Calculated properties

r2SCAN+D4 predicts that La$_2$CCl$_2$ [R$\bar{3}$m] has a volume of 26.4 Å³/atom.